DFT results

GaLuO<sub>6</sub>SiSr in No. 14 by HSE06 → calculated least direct gap 5.88 eV, calculated band gap with spin-orbit coupling 5.86 eV